Task: estimate the DFT (PBEsol) result for tetragonal Fe1 Zn2 (001) [I4<sub>1</sub>/amd] (5.4 Å slab).
Answer: near-Fermi-level density of states (DOS, window half-width ≈ 0.2 eV) 0.664 states/eV per atom, spin polarization around the Fermi energy -34.42 % and largest local spin magnetic moment μ<sub>spin</sub> 2.378 μ_B

Task: estimate the HSE06 hybrid DFT result for orthorhombic Cr1 Ir5 Ti6 [Cmmm].
Answer: volume 14.5 Å³/atom

Task: estimate the HSE06 hybrid DFT result for monoclinic Hf1 In2 Ru8 Sc5 [P2/m].
Answer: calculated VBM–CBM gap 0.00 eV

Q: What does rVV10 give for triclinic ordered MoSe<sub>1.5</sub>S<sub>0.5</sub> [P-1]?
A: The near-Fermi-level density of states (DOS, window half-width ≈ 0.4 eV) is 0.357 states/eV per atom.

Q: What does mBEEF give for the neutral point defect Vac<sub>Zr</sub> in tetragonal O4 Ra2 Zr1 [I4/mmm] (supercell size: 35 atoms)?
A: The net spin magnetic moment per cell is 3.999 μ_B and the largest local spin magnetic moment μ<sub>spin</sub> is 0.694 μ_B.

Q: What does DFT (PBEsol) give for a neutral B interstitial in Zr3Pt4Si4 [Immm] (33-atom cell, from the pure elements)?
A: The formation energy E<sub>f</sub> is 2.12 eV.

Task: estimate the r2SCAN+D3(BJ) result for a sheet of Sc2PTe2 [R-3m] (1 layer).
Answer: formation energy -1.25 eV per atom

Task: estimate the PBEsol+DMFT result for Ni4Au2Cu3 [C2/m].
Answer: maximum dynamically screened moment of a d shell in the paramagnetic state 0.323 μ_B, maximum instantaneous local moment of a d shell 1.006 μ_B and quasiparticle mass enhancement 1/Z 2.240

Q: What does r2SCAN meta-GGA give for HfNbMn2 [Fm-3m] (remark: doubtful: it includes the strain energy of another functional's geometry)?
A: The formation energy is 0.01 eV per atom.

Q: What does DFT (PBEsol) give for rhombohedral ordered In<sub>0.75</sub>Ga<sub>0.25</sub>As<sub>0.25</sub>Sb<sub>0.75</sub> (11-20) [R3m] (11.2 Å slab)?
A: The surface energy σ is 0.45 J/m^2.

Q: What does DFT (PBEsol) give for a neutral Se vacancy (site 6 of 6) in a sheet of PdCo2Ta4Se12 (38-atom cell)?
A: The VBM depth below vacuum is 5.18 eV.

Q: What does DFT (PBEsol) give for the (100) surface of Pb2OF2 [P42/nmc] (12.3 Å film)?
A: The VBM depth below vacuum is 6.39 eV.

Task: estimate the r2SCAN meta-GGA result for triclinic Ag1 Ge1 P3 Si1 [P1].
Answer: near-Fermi-level density of states (DOS, window half-width ≈ 0.4 eV) 0.101 states/eV per atom, G<sub>H</sub> 41.57 GPa, Hill-averaged Young's modulus 107.4 GPa, Poisson's ratio ν<sub>H</sub> in the Hill approximation 0.292, polycrystalline P-wave velocity 5.841 km/s and v<sub>t</sub> (polycrystal) 3.165 km/s

Task: estimate the PBEsol+DMFT result for the neutral point defect Vac<sub>Ca</sub> (5-fold site) in monoclinic Ca2 Ge2 Mn1 [C2/m] (supercell size: 30 atoms).
Answer: maximum dynamically screened moment of a d shell in the paramagnetic state 3.237 μ_B and maximum instantaneous local moment of a d shell 3.440 μ_B

Q: What does HSE06 hybrid DFT give for the neutral point defect N<sub>i</sub> in tetragonal Ga2 Mg4 N1 [I4<sub>1</sub>/amd] (28-atom supercell, referenced to the pure elements) (remark: doubtful: it includes the strain energy of another functional's geometry)?
A: The formation energy E<sub>f</sub> is -0.08 eV.

Task: estimate the HSE06 hybrid DFT result for hexagonal Rh3 Ta1 (0001) [P6<sub>3</sub>/mmc] (19.9 Å slab).
Answer: near-Fermi-level density of states (DOS, window half-width ≈ 0.2 eV) 0.498 states/eV per atom

Q: What does DFT (PBEsol) give for orthorhombic Ca2 Pb1 S6 Sr1 Zn2 [Amm2]?
A: The threshold energy for strong absorption (10 per micrometer) is 3.068 eV, the optical reflectance for 589 nm light is 24.72 %, the refractive index n (λ = 589 nm) is 2.977, the k (589 nm) is 0.001, the refractive index n (λ = 193 nm) is 1.714 and the k (193 nm) is 1.718.

Task: estimate the MACE-MPA-0 (machine-learned potential) result for tetragonal Ag1 Al1 Si1 Te4 [I-4].
Answer: G<sub>H</sub> 14.14 GPa, Hill-averaged Young's modulus 36.31 GPa, stiffness matrix element C11 40.32 GPa, stiffness matrix element C12 18.08 GPa, stiffness matrix element C13 24.02 GPa and stiffness matrix element C33 39.61 GPa

Task: estimate the r2SCAN meta-GGA result for tetragonal Cr1 N5 Nb4 [I4/m].
Answer: net magnetization 0.27 μB/atom

Q: What does DFT (PBEsol) give for orthorhombic Au1 Cu5 (100) [Cmmm] (11.0 Å slab)?
A: The near-Fermi-level density of states (DOS, window half-width ≈ 0.2 eV) is 0.311 states/eV per atom.

Task: estimate the r2SCAN meta-GGA result for the neutral point defect Cu<sub>Al</sub> (site 1 of 3) in monoclinic Al6 Cu6 Ti1 [C2/m] (supercell size: 26 atoms).
Answer: mean radial shift ⟨Δr⟩ of the defect's first neighbours (negative if inward) -0.032 Å and maximum host-atom displacement Δr<sub>max</sub> 0.082 Å

Task: estimate the r2SCAN meta-GGA result for tetragonal Mg1 Pd2 Pt5 (100) [I4/mmm] (3.9 Å slab).
Answer: workfunction 5.10 eV

Q: What does HSE06 hybrid DFT give for the neutral point defect Vac<sub>Sc</sub> in cubic B1 Co6 Sc2 [Fm-3m] (supercell size: 36 atoms)?
A: The near-Fermi-level density of states (DOS, window half-width ≈ 0.4 eV) is 0.251 states/eV per atom, the spin polarization around the Fermi energy is -56.45 %, the net spin magnetic moment per cell is 31.56 μ_B and the largest local spin magnetic moment μ<sub>spin</sub> is 1.732 μ_B.

Q: What does HSE06 hybrid DFT give for rhombohedral Ag3 Ga3 Mg1 (0001) [R-3] (10.4 Å slab)?
A: The workfunction is 4.34 eV.

Task: estimate the SevenNet-l3i5 (machine-learned potential) result for orthorhombic Ni1 Ru6 Ta5 [Immm] (remark: doubtful: it relaxed to a cell whose proportions differ from the given one's by over 8%).
Answer: softest optical mode frequency at q = 0 (negative if unstable) -52.75 cm-1

Task: estimate the r2SCAN meta-GGA result for the point defect Re<sub>Ru</sub> in trigonal O6 Ru2 Sr1 [P-31m] (1/6 substitution).
Answer: net spin magnetic moment per cell 1 μ_B and largest local spin magnetic moment μ<sub>spin</sub> 1.546 μ_B

Task: estimate the HSE06 hybrid DFT result for the point defect Cu<sub>Pt</sub> in tetragonal Ag1 Pt2 Zr1 [I4/mmm] (1/16 substitution).
Answer: substitution energy E<sub>sub</sub> 1.59 eV

Task: estimate the revTPSS result for hexagonal As1 Ba3 Na3 Sb2 (10-10) [P-62m] (21.6 Å slab).
Answer: VBM depth below vacuum 2.75 eV

Q: What does r2SCAN meta-GGA give for the neutral point defect Vac<sub>Cu</sub> in cubic Cu1 Ni4 Sc1 [F-43m] (supercell size: 24 atoms)?
A: The near-Fermi-level density of states (DOS, window half-width ≈ 0.4 eV) is 0.896 states/eV per atom.

Q: What does HSE06 hybrid DFT give for CuGaSe2 [I-42m] (remark: doubtful: two programs disagree under PBEsol)?
A: The lattice parameter c is 12.79 Å.

Task: estimate the r2SCAN meta-GGA result for tetragonal Au1 Cu1 Sn1 (100) [I4/mmm] (6.1 Å slab).
Answer: surface energy σ 0.86 J/m^2

Task: estimate the PBEsol+SOC result for cubic As6 Mg4 Rh7 [Im-3m].
Answer: near-Fermi-level density of states (DOS, window half-width ≈ 0.4 eV) 0.351 states/eV per atom